Within HSE06 on r2SCAN geometries, an O atom (bonded to 2 In and 2 Zn; 3.36 Å from the defect) at interstitial H (charge +1; as a hydroxyl; nearest metals Zn at 2.4 Å, Zn at 2.5 Å, Zn at 2.7 Å, Zn at 2.8 Å and Ga at 3.1 Å) in In-Ga-Zn oxide (amorphous, 3:1:2 metal atomic ratio) (remark: such values missed their lab check; a learned potential made the glass; the sign means little, as η is near 1) is found to have a ¹⁷O NMR quadrupolar coupling parameter C_Q of 2.25 MHz.
An O atom (bonded to 1 In, 1 Ga and 2 Zn; 2.75 Å from the defect) at an O vacancy holding one H (charge -1; as H on metal; the missing O was bonded to 1 In, 2 Ga and 1 Zn; nearest metals Ga at 1.8 Å, In at 1.9 Å, Ga at 2.3 Å, Zn at 2.3 Å and Ga at 3.5 Å) in In-Ga-Zn oxide (amorphous, 3:2:1 metal atomic ratio) was studied in DFT (r2SCAN) (remark: such values missed their lab check; a learned potential made the glass; metals trap two of the electrons, and in HSE06 such forms are almost never as stable as charge +1), where its ¹⁷O NMR quadrupolar coupling parameter C_Q equals 2.62 MHz and its η (EFG) equals 0.77.